Calculated properties

Within r2SCAN meta-GGA, the (101) surface plane of tetragonal GaZr2 (I4/mcm) (film thickness 6.3 Å) is found to have a density of electronic states g(E) within roughly 0.2 eV on either side of the Fermi level of 0.903 states/eV per atom.

Within PBE+D3(BJ), a 2D sheet of trigonal SSeZr (P3m1) (3 layers thick) is found to have an electron band mass of 0.43 m_e.

A neutral Na vacancy in NaSb2 (Fd-3m) (48-atom cell) was studied in DFT (PBEsol) (remark: doubtful), where its density of electronic states g(E) within roughly 0.4 eV on either side of the Fermi level equals 0.238 states/eV per atom.

Within DFT (PBEsol), the (100) surface plane of orthorhombic NbO4Ti (Cmmm) (film thickness 13.2 Å) is found to have a vacuum work function of 4.79 eV.

Experimentally, AlN (P63mc) has an ionisation energy of 9.5 eV (air-exposed epitaxial film, unchanged after sputter and anneal, synchrotron ARUPS). The (110) surface of AlN (F-43m) (10.9 Å film) was studied in PBE0@PBE, where its ionisation energy equals 6.91 eV.

orthorhombic LiNaO (Pnma) was studied in DFT (PBEsol), where its static k value equals 11.3.

Within DFT (PBEsol), the (100) surface plane of tetragonal Al2NbNi (I-4m2) (film thickness 7.5 Å) is found to have a mean nearest-neighbour (NN) spacing of 2.509 angstrom, a height difference between the highest and lowest nuclei in the film of 6.085 angstrom and a shortest interatomic distance of 2.415 angstrom.

Within TPSS, a sheet of In2SeS (R3m) (4 layers) (remark: doubtful) is found to have an electron affinity of 5.05 eV.